[PBEsol] MgSnN2 (P3m1) (remark: without LO-TO splitting): highest optical phonon frequency at Γ = 658 cm⁻¹
[SevenNet-0 (machine-learned potential)] tetragonal Zr4TiC2N3 (I4/mmm): modulus of rigidity (Hill average) = 122.6 GPa, Young's modulus E in the Hill approximation = 311.9 GPa, elastic tensor component C11 = 384.3 GPa, elastic tensor component C12 = 186.7 GPa, elastic tensor component C13 = 108.4 GPa, elastic tensor component C33 = 477.8 GPa